Simulation summary

The reaction SiH3(NiPr2) → SiH3* + NiPr2* (dissociative adsorption) on clean wurtzite ZnO(10$\bar{1}$0) surface (A = 1.34 nm² per surface cell) was studied in r2SCAN+rVV10 (remark: other bonds change too), where its zero-point vibrational energy correction to E$_{a}$, relative to an intermediate equals -0.04 eV and its zero-point energy correction to the transition-state energy relative to the separated reactants equals -0.02 eV.
The etch step (*Ge)Ge(OH)3 + HF(g) → *GeH + GeF(OH)3(g) (HF breaking the last Ge-Ge back bond; once the site has reacted with 2 H2O) on Ge(100)-(2×1), with one H on each dimer atom (1.28 nm² cell) was studied in r2SCAN+rVV10, where its zero-point vibrational energy (ZPVE) correction to the barrier height from the adsorbed state equals -0.15 eV, its ZPE correction to the transition-state energy relative to the separated reactants equals -0.05 eV and its vibrational zero-point correction to ΔE$_{ads}$ of the unreacted molecule equals 0.1 eV.
The reaction GeCl4(g) → GeCl3* + Cl* (dissociative adsorption) at two top atoms that face each other across a trough (bare Si and bare Si) on otherwise H-saturated Si(110) (A = 1.25 nm² per surface cell) was studied in r2SCAN+rVV10, where its ZPE(TS) − ZPE(adsorbed state) equals -0.02 eV, its zero-point energy correction to the transition-state energy relative to the separated reactants equals -0.01 eV, its zero-point vibrational contribution to ΔE$_{ads}$ in the pre-reaction state equals 0.01 eV and its zero-point correction to ΔE$_{rxn}$, from the separated reactants to the product equals 0.04 eV.
Within r2SCAN+rVV10, the reaction AsH3(g) → AsH2* + H* (dissociative adsorption; AsH2 goes to the Al atom and H to the Sb atom) at two bonded surface atoms (bare Al and bare Sb) on clean AlSb(110) (1.61 nm² cell) is found to have a ZPE(TS) − ZPE(adsorbed state) of -0.09 eV, a zero-point energy correction to the transition-state energy relative to the separated reactants of -0.03 eV, a zero-point vibrational contribution to ΔE$_{ads}$ in the pre-reaction state of 0.06 eV and a zero-point correction to ΔE$_{rxn}$, from the separated reactants to the product of 0.00 eV.